{"formula": "MgO", "sg": "Fm3̄m", "case": "slip by 1/2[11̄0] on the (110) plane", "xc": "LDA on r2SCAN geometries", "remark": "not checked against measurements", "unstable stacking fault energy (relaxed only along the normal) [mJ/m²]": 1167}